Computed values

2H-MoSe2 (P63/mmc), Re on Mo's site
functional: DD-RSH-CAM
remark: spin-orbit coupling matters here, and is left out; less sure for a partly filled d or f shell; a charge may not be stable
ε(0/−) − Ev: 1.32 eV
Ec − ε(0/−): 0.06 eV

GaN (P63mc), O on N's site at the I2 stacking fault on (0001), charge +1
functional: r²SCAN
QTAIM charge of O in the site adjacent to the fault plane: -1.34 e
nearest-neighbor distance of O on the site nearest the fault plane: 2.028 Å
Bader charge of O far from the fault: -1.35 e
O nearest-neighbour distance far from the fault plane: 2.029 Å